DFT results

decomposition of surface-bound COOH to surface-bound CO2 and H on Ru(0001) with 11.8 coadsorbed O atoms per nm², 1.02 nm² cell / r2SCAN+rVV10//rev-vdW-DF2 (remark: the same calculation in rev-vdW-DF2 missed its lab check on clean surfaces' barriers) / activation barrier from the adsorbed reactant: 1.55 eV / reverse activation barrier from the separately adsorbed products: 1.61 eV
breakdown of Mo(CO)2(NO) already adsorbed on molybdenum (111) into Mo(CO)2* and NO* / r2SCAN+rVV10//rev-vdW-DF2 (remark: the same calculation in rev-vdW-DF2 missed its lab check) / activation barrier from the adsorbed reactant: 0.45 eV